Simulation summary

Compound	Case	Theory	Remark	Result
amorphous SiO2 with a surface concentration of 1.4 free –OH sites/nm²	etch step (*O)SiF3 + H2O(g) → *OH + SiF3(OH)(g) (H2O breaking the last Si-O back bond; once the site has reacted with 2 HF), at the Si atom initially coordinated to three F at 1.56, 1.57 and 1.58 Å and one O at 1.59 Å, breaking the 1.59 Å bond, 1.45 nm² supercell	r2SCAN+rVV10	one patch of a glass that a learned potential made; one site of one small amorphous model; the surface is metastable, as it has a lower form	Si-O distance at the transition state (a bond that the reaction forms) 1.71 Å; O-H distance at the transition state (a bond that the reaction forms) 1.27 Å; O-H distance at the transition state (a bond that the reaction breaks) 1.17 Å; Si-O distance at the transition state (a bond that the reaction breaks) 1.88 Å; lower bound on the transition state's imaginary frequency 1151 cm-1
Si0.5Ge0.5(100), with OH on each dimer's Si and H on its Ge, on alternate sides of the row	etch step (*Ge)2(*GeH)Si(OH) + H2O(g) + H2O(g) → (*Ge)(*GeH)Si(OH)2 + *GeH + H2O(g) (H2O breaking the Si-Ge back bond, with a second H2O as the proton's relay), at the Si that starts bonded to O at 1.66, Ge at 2.39, Ge at 2.39 and Ge at 2.46 Å, whose 2.39 Å bond breaks, 1.22 nm² cell	r2SCAN+rVV10	one random arrangement of the alloy	Si-O distance at the transition state (a bond that the reaction forms) 1.70 Å; O-H distance at the transition state (a bond that the reaction forms) 1.00 Å; Ge-H distance at the transition state (a bond that the reaction forms) 1.85 Å; O-H distance at the transition state (a bond that the reaction breaks, shorter of two) 1.18 Å; O-H distance at the transition state (a bond that the reaction breaks, longer of two) 1.62 Å; Si-Ge distance at the transition state (a bond that the reaction breaks) 3.43 Å